C on O's site next to a vacancy of O in α-Al2O3 (R-3c) (net spin 0 μB at charge +2 and 1 μB at charge +1, in a metastable form at charge +2) was studied in DD-r2SCAN (remark: a lower electronic state was found; one vibration describes it poorly; such values missed their lab check), where its Huang–Rhys S of the final charge state +2 after a vertical transition at the geometry of charge state +1 equals 31, its effective phonon frequency ħΩ for charge state +2 in the +2/+1 configuration coordinate diagram equals 37 meV, its Huang–Rhys S of the final charge state +1 after a vertical transition at the geometry of charge state +2 equals 68, its effective phonon frequency ħΩ for charge state +1 in the +2/+1 configuration coordinate diagram equals 51 meV and its emission bandwidth at 0 K for hole capture by a center of charge +1 equals 0.56 eV. Within r2SCAN, a Ge vacancy defect (Vac(Ge)) in alpha-quartz GeO₂ (P3₁21) (net spin 0 μB at charge 0 and 1 μB at charge -1, in a metastable form at charge 0) (remark: a lower electronic state was found; it has rearranged away from the named sites; one charge is never the lowest (negative U); one vibration describes it poorly; from an extrapolated curve; such values missed their lab check) is found to have a Huang–Rhys S of the final charge state -1 after a vertical transition at the geometry of charge state 0 of 63. Within HSE06, a Si interstitial adjacent to substitutional Bi (Siᵢ–Bi(Si)) in diamond cubic Si (net spin 1 μB at charge +2 and 0 μB at charge +1, in a metastable form at charge +2) (remark: one charge is never the lowest (negative U); the pair isn't bound at some charges; one vibration describes it poorly; such values missed their lab check) is found to have a Huang–Rhys S of the final charge state +2 after a vertical transition at the geometry of charge state +1 of 25, an effective phonon frequency ħΩ for charge state +2 in the +2/+1 configuration coordinate diagram of 11 meV, a Huang–Rhys S of the final charge state +1 after a vertical transition at the geometry of charge state +2 of 27, an effective phonon frequency ħΩ for charge state +1 in the +2/+1 configuration coordinate diagram of 19 meV and an emission bandwidth at 0 K for electron capture by a center of charge +2 of 0.15 eV. An O vacancy defect adjacent to substitutional Mg on the Si site (Vac(O)–Mg(Si)) in α-quartz SiO₂ (net spin 0 μB at charge 0 and 1 μB at charge -1, in a metastable form at charge -1) was studied in HSE06 (remark: one vibration describes it poorly; from an extrapolated curve; such values missed their lab check), where its Huang–Rhys S of the final charge state -1 after a vertical transition at the geometry of charge state 0 equals 190. Interstitial Ni (Niᵢ) in baddeleyite-type HfO₂ (net spin 1 μB at charge +1 and 0 μB at charge 0) was studied in DD-r2SCAN (remark: a lower electronic state was found; one vibration describes it poorly; such values missed their lab check), where its Huang–Rhys S of the final charge state +1 after a vertical transition at the geometry of charge state 0 equals 79, its effective phonon frequency ħΩ for charge state +1 in the +1/0 configuration coordinate diagram equals 21 meV, its Huang–Rhys S of the final charge state 0 after a vertical transition at the geometry of charge state +1 equals 79 and its effective phonon frequency ħΩ for charge state 0 in the +1/0 configuration coordinate diagram equals 23 meV. Substitutional N on the S site (N(S)) in zinc-blende ZnS (F4̄3m) (net spin 0 μB at charge +1 and 1 μB at charge 0) was studied in DD-r2SCAN (remark: it has rearranged away from the named sites; one vibration describes it poorly; from an extrapolated curve; such values missed their lab check), where its Huang–Rhys S of the final charge state +1 after a vertical transition at the geometry of charge state 0 equals 21. As on Si's site next to interstitial H in 4H-SiC (P63mc) (on the hexagonal site of Si, net spin 0 μB at charge +2 and 1 μB at charge +1, in a metastable form at charge +1) was studied in DD-r2SCAN (remark: one charge is never the lowest (negative U); the pair isn't bound at some charges; one vibration describes it poorly; from an extrapolated curve; such values missed their lab check), where its Huang–Rhys S of the final charge state +1 after a vertical transition at the geometry of charge state +2 equals 19. Within DD-r2SCAN, an As interstitial (Asᵢ) in zinc-blende GaAs (net spin 0 μB at charge +1 and 1 μB at charge 0, in a metastable form at charge 0) (remark: one vibration describes it poorly; such values missed their lab check) is found to have a Huang–Rhys S of the final charge state +1 after a vertical transition at the geometry of charge state 0 of 59, an effective phonon frequency ħΩ for charge state +1 in the +1/0 configuration coordinate diagram of 13 meV, an effective phonon frequency ħΩ for charge state 0 in the +1/0 configuration coordinate diagram of 14 meV and an emission bandwidth at 0 K for hole capture by a center of charge 0 of 0.07 eV.